Mobile electrons in NaY(BH$_{4}$)$_{4}$ in Cmcm was studied in r2SCAN with spin–orbit coupling, where its thermoelectric power at 900 K and a carrier density of 1e+18 cm⁻³ equals -692 μV/K, its thermoelectric power at 900 K and a carrier density of 1e+19 cm⁻³ equals -494 μV/K, its thermoelectric power at 900 K and a carrier density of 1e+20 cm⁻³ equals -297 μV/K and its thermoelectric power at 900 K and a carrier density of 1e+21 cm⁻³ equals -117 μV/K.
Se$_{2}$O$_{2}$F$_{2}$ in C2 was studied in r2SCAN and r2SCAN+rVV10 (remark: signs depend on the cell's orientation), where its 41 component of the linear electro-optic tensor r equals -2.49 pm/V and its 43 component of the linear electro-optic tensor r equals 1.01 pm/V.